DFT results

At the r²SCAN level, La2PtCuAl4 (Amm2) shows a lowest zone-centre optic mode frequency (negative when imaginary) of 83.51 cm⁻¹. At the GFN1-xTB (tight binding) level, WPd8 (I4/mmm) (remark: without LO-TO splitting) shows a maximum zone-center phonon frequency (no LO-TO splitting) of 187 cm⁻¹. At the r2SCAN+rVV10 level, C3H5Cl5NNb (Pna21) shows a formation energy from the elements of -0.71 eV/atom. At the HSE level, Tl2ZnF4 (I4/mmm) shows a volume per atom of 17.5 Å3/atom. According to GGA-PBEsol, WTeO6 (Cmmm) (ε_biax = -0.8% in the (100) plane) has a strain-induced change in total energy of 2.996 meV/atom and a mean in-plane stress (negative in compression) of -3.886 GPa. At the r2SCAN+rVV10 level, C6H2Br2N2O (P212121) (remark: doubtful: it includes the strain energy of another functional's geometry) shows a formation energy from the elements of 0.09 eV/atom. At the SevenNet-l3i5 (machine-learned potential) level, V3NbNi2 (P4/mmm) shows a volume per atom of 13.3 Å3/atom. According to HSE, Ca3Sc3Sn2TaO14 (P321) (external pressure of 3 GPa) has a computed lowest direct bandgap of 4.757 eV and a directional harmonic mean hole mass ⟨1/m_h*⟩⁻¹ of 1.640 m₀.